Within PBE+D4, an orthorhombic InS(001) slab (3.9 Å film) is found to have a valence band maximum below the vacuum level of 5.53 eV.

The (11-20) surface of MnTiAsSb [P3m1] (7.5 Å film) was studied in DFT (PBE), where its mean distance to the closest neighbouring atom equals 2.545 Å, its vertical distance between the film's topmost and bottommost nuclei equals 6.289 Å and its shortest interatomic distance d_min equals 2.483 Å.

Within DFT (PBEsol), a BCoNi(110) slab [Fmmm] (3.6 Å film) is found to have a work function Φ of 4.74 eV.

The (110) surface of Ti [Fm-3m] (10.0 Å film) was studied in rev-vdW-DF2, where its work function Φ equals 3.40 eV. When Ti (hcp, P63/mmc) is measured, the work function is 4.33 eV.

Co2FeNi [P4/mmm] was studied in MEAM (force field) (remark: without LO-TO splitting), where its top zone-centre optical mode equals 413 cm^-1.

Within DFT (PBEsol), a CoGeNiSi(001) slab [P2_1/m] (17.5 Å film) is found to have a γ_surf of 1.93 J m-2.

Within DFT (PBEsol), substitutional antimony on the germanium site (Sb_Ge) (site 1 of 2) in Ge2HfO8Zr [I-4] (1 in 4) is found to have a total magnetization of the cell of 0.935 Bohr magnetons and a maximum atom-resolved spin moment of 0.244 Bohr magnetons.

A neutral S vacancy (site 3 of 3) in a sheet of W4SeS7 (36-atom cell) was studied in DFT-LDA (remark: doubtful), where its electron affinity equals 4.61 eV.